Simulation summary

[PBE] monoclinic ZrO2(010) slab (P21/c, no. 14), 5.2 Å slab: ionization energy = 3.84 eV